Simulation summary

We ran r2SCAN on hexagonal Ca₅Ru₁₉P₁₂ (P6̄2m, No. 189) and found that its bulk modulus is 201 GPa.

When triclinic Dy₃₀O₄₃(SO₂) (P1̄, No. 2) (without spin polarization) is calculated with r2SCAN, the density is 8.89 g/cm³.

When a (100) slab of cubic Hf₈N₇ (Fm3̄m, No. 225) is calculated with r2SCAN, the surface energy is 1.66 J/m2.

When orthorhombic Ti₃MoGa₂ (Cmmm, No. 65) is calculated with r2SCAN, the energy of formation is -0.49 eV/atom.

When Ti2PdAl3 (P63/mmc) is calculated with r2SCAN, the density is 4.98 g/cm³, the energy above competing phases is -21 meV/atom, the cohesive energy is 4.67 eV/atom and the states at Fermi level is 0.52 per eV per atom.

We ran r2SCAN on the (100) surface of Hf2PtCu (P21/m) and found that its adsorption energy of O by r2SCAN is -2.91 eV, its adsorption energy of C by r2SCAN is 1.77 eV and its adsorption energy of C less that of O by r2SCAN is 4.683 eV.

We ran r2SCAN+rVV10 on the (130) surface of Hf4SiC2 (Cmcm) and found that its surface energy is 2.15 J/m2.

We ran RPBE on orthorhombic Mg₂Pd₅Sb (Pbam, No. 55) and found that its adsorption energy of H by RPBE is -0.62 eV.

We ran r2SCAN+rVV10 on rhombohedral Mg₄TeSe₃ (R3̄m, No. 166) and found that its density is 4.43 g/cm³, its energy above competing phases is 37 meV/atom and its cohesive energy is 3.55 eV/atom.

We ran r2SCAN on a (100) slab of cubic Y₃Tl (Pm3̄m, No. 221) and found that its surface energy is 0.97 J/m2.

When a (103) slab of tetragonal TlAg₁₆Ga₇B₈Se₃₂ (I4̄, No. 82) is calculated with r2SCAN (remark: may be polar), the surface energy is 0.47 J/m2.

We ran r2SCAN+rVV10 on tetragonal CaGeN₂ (I4̄2d, No. 122) and found that its volume is 13.0 Å³/atom.